Computed values

Within ωB97M-V with measured sublimation enthalpies, the reaction Ru(cymene)(chd)(g) + 21 H2(g) → Ru(s) + 16 CH4(g) (chd: 1,3-cyclohexadiene, cymene: p-cymene) (remark: this method missed its lab check) is found to have a ΔrH(298 K) of -14.91 eV.